Simulation summary

Task: estimate the DFT-HSE06 result for Cr incorporated on the Hf sublattice in ordered Hf0.5Ti0.5O2 [P2/c] (remark: further charges may be stable).
Answer: (−/2−) double acceptor level above the valence band 4.31 eV and (−/2−) double acceptor level below the conduction band 0.52 eV

Task: estimate the r²SCAN with HSE06 band edges result for Mg incorporated on the La sublattice in LaBiCu2O2Se2 [P4mm].
Answer: (0/−) acceptor level above the valence band 0.01 eV and (0/−) acceptor level below the conduction band 1.00 eV

Task: estimate the r²SCAN+rVV10 with HSE06 band edges result for F on Te's site in Ag2ZnSiTe4 [I-4].
Answer: (+/−) transition level above the valence band 1.02 eV and (+/−) transition level below the conduction band 0.54 eV

Task: estimate the r²SCAN with HSE06 band edges result for a missing Se atom in Cu2Ga2Se3S [C2] (on the 2a site, fractional coordinates 0, 0.74, 0) (remark: further charges may be stable).
Answer: (2+/0) transition level above the valence band 0.17 eV, (2+/0) transition level below the conduction band 1.36 eV, (0/2−) transition level above the valence band 1.34 eV and (0/2−) transition level below the conduction band 0.20 eV

Q: What does DFT-HSE06 give for H in an interstitial position in ordered Mg0.125Zn0.875Se [F-43m]?
A: The (+/−) transition level above the valence band is 1.71 eV and the (+/−) transition level below the conduction band is 0.78 eV.

Task: estimate the PBE0 result for Be on Ga's site next to Ca on Ga's site in β-Ga2O3 [C2/m] (remark: the host may rearrange around Be_Ga–Ca_Ga(+1)).
Answer: (+/0) donor level above the valence band 0.94 eV

Q: What does DFT-HSE06 give for Si on Ge's site next to a vacancy of Ge in rutile GeO2 [P42/mnm] (remark: the host may rearrange around Si_Ge–v_Ge(0); Si_Ge–v_Ge can rearrange into a lower defect)?
A: The (0/2−) transition level above the valence band is 1.61 eV and the (0/2−) transition level below the conduction band is 2.13 eV.

Q: What does DFT-HSE06 give for W incorporated on the Ta sublattice in Ag2Ta4O11 (silver tantalum oxide) [R-3c] (6b site (0, 0, 0))?
A: The (+/0) donor level above the valence band is 3.10 eV, the (+/0) donor level below the conduction band is 1.03 eV, the (0/−) acceptor level above the valence band is 3.38 eV, the (0/−) acceptor level below the conduction band is 0.75 eV, the (−/2−) double acceptor level above the valence band is 3.80 eV and the (−/2−) double acceptor level below the conduction band is 0.33 eV.

Q: What does r²SCAN+rVV10 with HSE06 band edges give for F incorporated on the S sublattice in ZrS3 (zirconium sulfide) [Cmcm] (on the 4c site with fractional coordinates (0, 0.72, 0.25))?
A: The (+/−) transition level above the valence band is 1.47 eV and the (+/−) transition level below the conduction band is 0.35 eV.

Q: What does DFT-HSE06 give for N incorporated on the O sublattice in BaAl4O7 (barium aluminum oxide) [Pnma] (on the 8d position, fractional coordinates 0.19, 0.53, 0.15)?
A: The (3+/2+) triple donor level above the valence band is 0.53 eV, the (3+/2+) triple donor level below the conduction band is 5.50 eV, the (0/−) acceptor level above the valence band is 2.38 eV and the (0/−) acceptor level below the conduction band is 3.65 eV.

Q: What does DFT-HSE06 give for O incorporated on the As sublattice in Zn2Si2As3P [C2] (on the 2a site, fractional coordinates 0, 0.27, 0)?
A: The (+/−) transition level above the valence band is 1.25 eV and the (+/−) transition level below the conduction band is 0.54 eV.

Task: estimate the r²SCAN with HSE06 band edges result for a native Mg interstitial in SrMgSi (strontium magnesium silicide) [Pnma] (remark: further charges may be stable).
Answer: (2+/+) double donor level above the valence band 0.32 eV, (2+/+) double donor level below the conduction band 0.03 eV, (+/0) donor level above the valence band 0.35 eV and (+/0) donor level below the conduction band 0.01 eV